DFT results

r2SCAN meta-GGA run on Tl4Au6Se5 (space group P31m, #157) finished: ΔEf = -0.25 eV/atom
HSE06 hybrid DFT run on In17GaMo3O36 (space group P1, #1) finished: ΔEf = -1.66 eV/atom